Calculated properties

Within r²SCAN, the (01-15) surface of CaGdCoNi3 [R3m, #160] is found to have a surface formation energy of 1.37 J/m^2.

The (100) surface of Ta9VO25 [I-4] was studied in r²SCAN, where its surface formation energy equals 1.16 J/m^2.

Within r²SCAN, the (2 0 3) surface of Li3InP2 [P42/nmc, #137] is found to have a surface formation energy of 0.60 J/m^2.

The (011) surface of SmReCo [Imma] was studied in r²SCAN (remark: perhaps lowered by a distortion), where its surface formation energy equals 1.95 J/m^2.

Within r²SCAN, the (1 1 -1) surface of scandium niobate [P21/c, #14] is found to have a surface formation energy of 0.71 J/m^2.

The (1 1 4) surface of ordered Mg0.5Cd0.5SnP2 [I-4, #82] was studied in r2SCAN+rVV10, where its surface formation energy equals 0.96 J/m^2.

Within r²SCAN, the (10-14) surface of barium nickelate [R-3m, #166] (spin-restricted) is found to have a surface formation energy of 1.21 J/m^2.

The (010) surface of CsLaCuTe3 [Cmcm] was studied in r2SCAN+rVV10, where its surface formation energy equals 0.29 J/m^2.